DFT results

Measurements on SrSe (Fm-3m) find a zone-centre LO phonon of 201 cm⁻¹. When rock-salt SrSe [Fm-3m] is calculated with DFT (LDA), the highest phonon at Γ with LO-TO splitting is 204 cm⁻¹ and the LO phonon at Γ is 204 cm⁻¹.

As measured, AgBr (Fm-3m) has a zone-centre LO phonon of 139 cm⁻¹. When rock-salt AgBr is calculated with r2SCANh, the highest phonon at Γ with LO-TO splitting is 129 cm⁻¹ and the LO phonon at Γ is 129 cm⁻¹.

We ran RPBE on hcp Zn (remark: the same as without the splitting, since it has no polar mode) and found that its highest phonon at Γ with LO-TO splitting is 118 cm⁻¹.

We ran BLYP on Ca(OH)2 [P-3m1] and found that its highest phonon at Γ with LO-TO splitting is 3700 cm⁻¹.